First-principles data

r2SCAN+rVV10 with HSE06 band edges + a polaron self-interaction correction run on ordered Mg0.5Zn0.5Se in P-4m2, no. 115, Sc substitutional on Mg (Sc_Mg), atomically ordered alloy, growth limit most favourable to defect formation, scandium and magnesium chemical potentials of -2.46 and -1.29 eV, respectively, measured from the elements (remark: not checked against measurements) finished: formation energy (charge 0, Fermi level at VBM) = 1.44 eV
HSE run on tetragonal PTO, Mo substitutional on Pb (Mo_Pb), each chemical potential set to the energy per atom of the pure element (remark: a hybrid suits this metal reservoir poorly; not checked against measurements) finished: formation energy (charge +4, Fermi level at VBM) = -5.31 eV, formation energy (charge +3, Fermi level at VBM) = -4.44 eV, formation energy (charge +2, Fermi level at VBM) = -2.92 eV, formation energy (charge +1, Fermi level at VBM) = -0.79 eV